First-principles data

Q: What does HSE06 give for the (0001) facet of trigonal In2Cu3 [P-3m1, No. 164] (5.4 Å thick film) (remark: doubtful: it includes the strain energy of another functional's geometry)?
A: The surface energy is 0.87 J/m².

Q: What does EAM (force field) give for the (110) facet of tetragonal Cu2Pd3W [P4/mmm, No. 123] (7.8 Å thick film)?
A: The surface energy is 1.76 J/m².

Q: What does PBEsol give for the (100) surface of Cs3H2F [I4/mmm] (6.5 Å film)?
A: The surface energy is 0.25 J/m².

Task: estimate the r²SCAN result for the (11-20) facet of hexagonal PdY2As2 [P63mc, No. 186] (6.4 Å thick film) (remark: doubtful: it includes the strain energy of another functional's geometry).
Answer: surface energy 1.39 J/m²

Q: What does HSE06 give for the (110) facet of tetragonal In2PBi [I-42d, No. 122] (8.9 Å thick film) (remark: doubtful: it includes the strain energy of another functional's geometry)?
A: The surface energy is 0.41 J/m².

Task: estimate the MACE-MPA-0 (machine-learned potential) result for the (010) facet of orthorhombic Ni5PdFe6 [Cmmm, No. 65] (10.6 Å thick film).
Answer: surface energy 2.49 J/m²

Task: estimate the r2SCAN+SOC result for the (111) facet of cubic Tl3Sm [Pm-3m, No. 221] (5.5 Å thick film) (remark: doubtful: it includes the strain energy of another functional's geometry).
Answer: surface energy 0.60 J/m²

Q: What does PBEsol give for the (100) facet of zhangpeishanite (BaFCl) (4.4 Å thick film)?
A: The surface energy is 0.36 J/m².

Task: estimate the PET-OMat-S (machine-learned potential) result for the (110) facet of tetragonal Al5Co4Rh [P4/mmm, No. 123] (8.1 Å thick film).
Answer: surface energy 1.99 J/m²

Task: estimate the HSE06 result for the (110) facet of tetragonal GaNi2Ti [P4/mmm, No. 123] (4.3 Å thick film) (remark: doubtful: it includes the strain energy of another functional's geometry).
Answer: surface energy 1.40 J/m²

Task: estimate the SG4 result for the (010) facet of orthorhombic Ge3O4 [Pbam, No. 55] (20.9 Å thick film) (remark: doubtful: it includes the strain energy of another functional's geometry).
Answer: surface energy 0.31 J/m²

Task: estimate the BEEF-vdW result for the (101) surface of Ta4PtNi [P4/mcc] (3.9 Å film) (remark: doubtful: it includes the strain energy of another functional's geometry).
Answer: surface energy 2.57 J/m²

Task: estimate the PET-OMAD-S+D3(BJ) (machine-learned potential) result for the (100) facet of orthorhombic ordered Hg0.2Zn0.8Te [Imm2, No. 44] (4.3 Å thick film).
Answer: surface energy 0.47 J/m²

Q: What does r2SCAN+D3(BJ)-ATM give for the (110) surface of SrCaAg2 [P4/mmm] (8.0 Å film)?
A: The surface energy is 0.73 J/m².

Q: What does PBEsol give for the (110) facet of tetragonal Zn2PdY3 [P4/mmm, No. 123] (5.0 Å thick film)?
A: The surface energy is 1.21 J/m².

Task: estimate the r²SCAN result for the (0001) surface of CdO [P63/mmc] (9.5 Å film).
Answer: surface energy 0.64 J/m²
In the lab, CdO (Fm-3m) shows a mean surface energy of 0.5 J/m² (rough surface enthalpy from heat of dissolution of powder, heat of solution calorimetry).

Task: estimate the r2SCAN+rVV10 result for the (10-11) surface of Cr2Pd2C [R-3m] (4.8 Å film) (remark: doubtful: it includes the strain energy of another functional's geometry).
Answer: surface energy 1.99 J/m²

Q: What does HSE06 give for the (11-20) facet of rhombohedral OsBaF6 [R-3m, No. 166] (11.3 Å thick film)?
A: The surface energy is 0.19 J/m².

Q: What does r2SCAN+rVV10 give for the (110) facet of tetragonal CdCoMnSi [P4mm, No. 99] (7.8 Å thick film) (remark: doubtful: it includes the strain energy of another functional's geometry)?
A: The surface energy is 1.61 J/m².

Q: What does r²SCAN give for the (100) surface of Mg4RhNi [I422] (12.4 Å film)?
A: The surface energy is 1.47 J/m².

Q: What does N12 give for the (110) facet of tetragonal CoTa8 [I4/mmm, No. 139] (6.8 Å thick film) (remark: doubtful: it includes the strain energy of another functional's geometry)?
A: The surface energy is 2.90 J/m².

Task: estimate the r²SCAN result for the (001) facet of orthorhombic Ru6TaHf5 [Immm, No. 71] (20.3 Å thick film).
Answer: surface energy 2.24 J/m²

Q: What does r2SCAN+SOC give for the (100) facet of monoclinic V5TaC4 [C2/m, No. 12] (18.4 Å thick film) (remark: doubtful: it includes the strain energy of another functional's geometry)?
A: The surface energy is 2.50 J/m².

Task: estimate the r²SCAN result for the (100) facet of monoclinic ordered SrS0.8Se0.2 [C2/m, No. 12] (18.4 Å thick film).
Answer: surface energy 1.22 J/m²

Task: estimate the PBEsol result for the (110) facet of tetragonal Al5ZnCo4 [P4/mmm, No. 123] (4.0 Å thick film).
Answer: surface energy 2.09 J/m²

Q: What does r²SCAN give for the (001) surface of MgIn4Ga4 [I4/mmm] (4.7 Å film) (remark: doubtful: it includes the strain energy of another functional's geometry)?
A: The surface energy is 0.42 J/m².

Task: estimate the MACE-MPA-0 (machine-learned potential) result for the (110) facet of orthorhombic Cu2PtCo2 [Immm, No. 71] (4.2 Å thick film).
Answer: surface energy 1.58 J/m²

Q: What does HSE06 give for the (10-10) facet of trigonal Co3Ru [P-3m1, No. 164] (8.9 Å thick film) (remark: doubtful: it includes the strain energy of another functional's geometry)?
A: The surface energy is 2.10 J/m².

Task: estimate the r²SCAN result for the (11-20) facet of rhombohedral Co4Rh3 [R3m, No. 160] (5.2 Å thick film).
Answer: surface energy 2.31 J/m²

Task: estimate the SCAN+rVV10 result for the (10-10) facet of hexagonal SnV [P6/mmm, No. 191] (12.5 Å thick film) (remark: doubtful: it includes the strain energy of another functional's geometry).
Answer: surface energy 1.70 J/m²

Task: estimate the r²SCAN result for the (100) surface of Cd6SSe4Te [C2] (6.5 Å film).
Answer: surface energy 0.38 J/m²

Task: estimate the HSE06 result for the (11-20) facet of hexagonal InZnMg [P-6m2, No. 187] (13.9 Å thick film) (remark: doubtful: it includes the strain energy of another functional's geometry).
Answer: surface energy 0.59 J/m²